Simulation summary

a-InZnO (In:Zn = 2:1), In atom (bonded to 5 O at 2.09 to 2.31 Å), sample 8, generated by quenching, no defect introduced by LAK on r2SCAN geometries (remark: such values missed their lab check, which had only other elements; a learned potential made the glass) → ¹¹⁵In nuclear quadrupole coupling constant (C_Q) 209 MHz
amorphous In-Ga-Zn oxide (In:Ga:Zn = 3:1:1), In atom (bonded to 5 O and 1 H; to 6 O without the defect; 2.12 Å from the defect) at an O vacancy holding one H (charge +1; as H on metal; the missing O was bonded to 2 In and 2 Zn; nearest metals Zn at 1.9 Å, Zn at 1.9 Å, In at 2.1 Å, In at 2.5 Å and Zn at 3.7 Å) by HSE06 on r2SCAN geometries (remark: such values missed their lab check, which had only other elements; a learned potential made the glass) → ¹¹⁵In nuclear quadrupole coupling constant (C_Q) -214 MHz